When the reaction Ni* + 2 F* + PMe3(g) → Ni vacancy + NiF2(PMe3)(g) at a top Ni atom (originally bonded to 5 F) on NiF2(110) surface (surface area of 1.20 nm² per cell) is calculated with HSE06-D3(BJ)//r²SCAN+rVV10 (remark: not checked against measurements; a structure isn't fully relaxed; another spin state is close in energy), the overall energy of reaction per atom etched is 3.90 eV.
We ran HSE06 on r²SCAN geometries on amorphous In-Ga-Zn oxide (In:Ga:Zn = 5:1:6) (defect-free) (remark: such values missed their lab check; a learned potential made the glass) and found that its mean size of the quadrupole coupling C_Q of ⁶⁷Zn, highest of 7 quenched samples is 22.3 MHz, its 1σ of the mean absolute ⁶⁷Zn C_Q over 7 quenched samples is 0.5 MHz, its average magnitude of the ⁷¹Ga quadrupole coupling constant C_Q, mean of 7 quenched samples is 17.1 MHz, its mean size of the quadrupole coupling C_Q of ⁷¹Ga, lowest of 7 quenched samples is 13.2 MHz, its average magnitude of the ⁷¹Ga quadrupole coupling constant C_Q, maximum of 7 quenched samples is 19.4 MHz and its 1σ sample-to-sample spread in the mean absolute ⁷¹Ga quadrupolar coupling constant C_Q across 7 quenched samples is 2.2 MHz.
We ran r2SCAN meta-GGA on the Mo_In–H_i pair in bixbyite In2O3 (In site in a shell of 6 O, mean radius 2.19 Å, charge states +3 and +2 with net moments of 1 μB and 2 μB respectively) (remark: the pair isn't bound at some charges; from an extrapolated curve; such barriers missed their lab check, and real ones can be far lower) and found that its classical e⁻ capture barrier (CCD curve crossing, q_initial = +3) is 0.08 eV and its Marcus activation energy for electron capture by the defect in charge state +3 is 0.09 eV.
We ran optB88-vdW//rev-vdW-DF2 on the reaction RuCp2(g) + 45/4 O2(g) → Ru(s) + 10 CO2(g) + 5/2 H2(g) + 5/2 H2O(g) (remark: this method missed its lab check, putting depositions too far uphill) and found that its ΔE_elec of reaction is -46.90 eV, its ΔG at 200 °C with each gas at 1 bar is -48.44 eV, its ΔG at 300 °C with each gas at 1 bar is -48.75 eV and its ΔG at 400 °C with each gas at 1 bar is -49.07 eV.
We ran rev-vdW-DF2 on an ordered monolayer of the thiol C4H10S (R-SH → RS* + H*, R = butyl, H* on a surface anion) on bare tetragonal SrTiO3(001), TiO2-ended (remark: this kind of calculation missed its lab check; at one density or more, protons moved, so the layer isn't quite the equation's product) and found that its most favorable packing density by energy per molecule (3.3 or 4.95) is 4.95 molecules/nm².
When a Zn atom (bonded to 3 O; 3.54 Å from the defect) at interstitial H (charge -1; as a hydroxyl; nearest metals Zn at 2.5 Å, Zn at 2.5 Å, Zn at 2.6 Å, Zn at 2.6 Å and Zn at 2.9 Å) in amorphous Ga-Zn oxide (Ga:Zn = 1:5) is calculated with r2SCAN meta-GGA (remark: not checked against measurements; a learned potential made the glass; it may ionize in a larger cell; metals trap two of the electrons, and in HSE06 such forms are almost never as stable as charge +1; includes a lasting rearrangement of the glass; without the cell's charged background, about 0.2 eV higher per unit of positive charge; with the core hole its sign may differ), the Zn 1s XPS binding energy shift (initial-state approximation) referenced to the mean of all Zn sites in the defect-free film is 0.31 eV and the initial-state contribution to the Zn 1s binding energy shift, referenced to the same atom with no defect present is -0.35 eV.
We ran DD-r²SCAN on the La_Zr–W_Hf pair in ZrHfO4 [Pc] (ordered alloy, lowest-energy configuration for each charge state) (remark: the supercell may bias an open shell's anisotropy; not checked against measurements) and found that its lowest principal value of the defect elastic dipole, q = -1, Fermi energy at the valence-band maximum (expansion positive) is 11.1 eV, its intermediate principal value of the elastic dipole tensor (positive = expansive) for charge state -1, Fermi level at the VBM is 16.0 eV and its P_max(q = -1, EF = E_VBM), largest eigenvalue of the elastic dipole tensor (positive = expansion) is 23.0 eV.
We ran PBEsol on r²SCAN geometries on the Zn_Ta defect in hexagonal AlTa2C [P63/mmc] (remark: not checked against measurements) and found that its heat of solution of zinc (references: bulk Zn and bulk Ta) is 2.79 eV.
When a C atom (in C12H29N3Ta; bonded to 2 H, N and C; one of 4 alike) of reacted Ta(NtBu)(NEt2)3 (split into C12H29N3Ta (on Si) and C4H10N (on Si)) on clean (100) surface of silicon with p(2×2) ordering of buckled dimers (coverage 0.42 × 10¹⁴ cm⁻²) is calculated with HSE06 ΔSCF on r²SCAN+rVV10 geometries (remark: not checked against measurements; other products may be lower), the core-level C 1s binding-energy shift (relative to C bonded to 2 H, N and C in gaseous Ta(NtBu)(NEt2)3, a mean over 6 such atoms) is 0.58 eV.
We ran DD-r²SCAN on the C_Si–v_N pair in beta-Si3N4 (3-fold Si-coordinated N site, mean distance 1.73 Å, total magnetic moment 1 μB for q = 0 and 0 μB for q = -1, metastable configuration for q = -1) (remark: such values missed their lab check) and found that its E_rel (q = 0, from the q = -1 geometry) is 1.57 eV, its SHR in charge state 0, from the geometry of charge state -1 is 30, its effective vibrational quantum ħΩ at charge 0 along the generalized coordinate Q between charge states 0 and -1 is 49 meV, its E_rel (q = -1, from the q = 0 geometry) is 1.28 eV, its SHR in charge state -1, from the geometry of charge state 0 is 21 and its effective vibrational quantum ħΩ at charge -1 along the generalized coordinate Q between charge states 0 and -1 is 57 meV.
When the C_Al–Mg_Al pair in alpha-Al2O3 [R-3c] (energetically preferred configuration in each charge state) is calculated with DD-r²SCAN (remark: its two charges lie on unlike sites or axes; not checked against measurements), the charge-state transition level (1+/0) referenced to the VBM is 2.05 eV, the pressure derivative of the (+1/0) level position above the valence-band maximum is -8 meV/GPa and the rate of change with pressure of EC − ET for the (+1/0) level is 59 meV/GPa.
We ran optB88-vdW//rev-vdW-DF2 on WOCl3 on the Si-precovered (14.5 atoms nm⁻²), Si-terminated tetragonal WSi2(112) surface (in-plane cell area 1.24 nm²) (remark: the same calculation in rev-vdW-DF2 missed its lab check on clean surfaces; the surface itself rearranges; the layer rearranges into a lower form than its reference; an adsorbed state may be short-lived; the search may have missed a lower arrangement of the layer) and found that its shift in adsorption energy vs. the clean surface (positive if weaker) is 0.41 eV.